Computed values

## diamond cubic Si (Fd-3m), As on Si's site next to Pt on Si's site, charge -1, spin 1, about C3v symmetry, nucleus: Si with 3 Si at 2.34 to 2.36 Å and 1 As at 2.37 Å, 3.88 Å from the atom with the most spin, mean of 3 alike
r2SCAN on HSE06 geometries results
remark: the ground state is unsure; sensitive to the k-mesh
net spin on the atom (in its Voronoi cell): 0.024 electrons